Calculated properties

1. alpha-aluminum(III) oxide (space group No. 167), tantalum substitutional on aluminum (TaAl), charge +1, spin 1/2, about C1 symmetry, nucleus: O with 3 Al at 1.86 to 2.04 Å and 1 Ta at 2.09 Å, 2.09 Å from the atom with the most spin: r2SCAN on HSE06 geometries ¹⁷O quadrupolar coupling constant C_Q 2.64 MHz, net unpaired spin inside the atomic Voronoi polyhedron 0.046 electrons
2. monoclinic hafnium(IV) oxide (space group No. 14), tin-oxygen pair (Sn(Hf)–Oᵢ), charge -1, spin 1/2, about C1 symmetry, nucleus: O with 3 Hf at 2.04 to 2.10 Å, 4.45 Å from the atom with the most spin: r2SCAN on HSE06 geometries (remark: this charge is never the stable one) ¹⁷O quadrupolar coupling constant C_Q -0.67 MHz, net unpaired spin inside the atomic Voronoi polyhedron 0.021 electrons